r2SCAN+rVV10 predicts that ZrB2(10-11) [P6/mmm] grown on Th3P4(110) [I-43d] (remark: this method failed a lab check: work of separation) has a W_sep of 2.38 J/m². r2SCAN+rVV10 predicts that CuTe(001) [Pmmn] grown on KBr(100) [Fm-3m] (remark: this method failed a lab check: work of separation) has a W_sep of 0.215 J/m².